First-principles data

At the DFT (r2SCAN) level, interfacial Mo replacing Al in the CSL-matched interface of bcc Ta(110) with NiAl(110) (minimum-energy site, one solute / 0.70 nm², 2:3 surface supercell match, θ = 0°, Ta strains 0.1% and 0.1%) (remark: an idealized interface, with no sites tried inside the Ta) shows a nearest Ni neighbour distance from the Mo solute of 2.49 Å, a nearest Ta neighbour distance from the Mo solute of 2.56 Å, a nearest Al neighbour distance from the Mo solute of 2.86 Å, a Mo solute charge from Bader analysis of 0.07 e, a Hirshfeld magnetic moment of the Mo solute of 0.00 Bohr magnetons and a Voronoi atomic volume of segregated Mo of 13.7 Å^3.